Simulation summary

## β-Si3N4, B–Hf defect pair (B_Si–Hf_Si), charge 0, spin 1/2, about Cs symmetry, nucleus: B with 4 N at 1.56 to 1.69 Å, part of the defect, 1.59 Å from the atom with the most spin
r2SCAN on HSE06 geometries results
remark: in a test radical the isotropic part was over 25% off the all-electron value
isotropic ¹¹B hyperfine coupling constant: -19.5 MHz
dipolar hyperfine coupling T of ¹¹B (A∥ = a_iso + 2T): 1.74 MHz

## BN in F-43m, vacancy of B next to interstitial H, charge +1, spin 3/2, about C3v symmetry, nucleus: B with 4 N at 1.53 to 1.57 Å, 1.53 Å from the atom with the most spin, mean of 3 alike
DD-PBE0 on HSE06 geometries results
remark: a state with opposed spins is lower; not HSE06's ground state
isotropic ¹¹B hyperfine coupling constant: -7.29 MHz
dipolar hyperfine coupling T of ¹¹B (A∥ = a_iso + 2T): 1.08 MHz
¹¹B nuclear quadrupole coupling eQV_zz/h: 0.36 MHz
N↑ − N↓ in the atom's Voronoi cell: -0.004 electrons

## GaN, B–Mn defect pair (B_Ga–Mn_Ga), charge +2, spin 1, about Cs symmetry, nucleus: B with 3 N at 1.53 Å, part of the defect, 3.64 Å from the atom with the most spin
hybrid DFT (HSE06) results
remark: in a test radical the isotropic part was over 25% off the all-electron value
isotropic ¹¹B hyperfine coupling constant: -0.12 MHz
dipolar hyperfine coupling T of ¹¹B (A∥ = a_iso + 2T): 0.54 MHz

## AlN, B–C defect pair (B_Al–C_N), charge +2, spin 1/2, about Cs symmetry, nucleus: B with 2 N at 1.50 to 1.51 Å and 1 C at 1.54 Å, part of the defect, 1.54 Å from the atom with the most spin
DD-PBE0 on HSE06 geometries results
isotropic ¹¹B hyperfine coupling constant: -22.2 MHz
dipolar hyperfine coupling T of ¹¹B (A∥ = a_iso + 2T): 1.90 MHz
¹¹B nuclear quadrupole coupling eQV_zz/h: 4.47 MHz
N↑ − N↓ in the atom's Voronoi cell: -0.004 electrons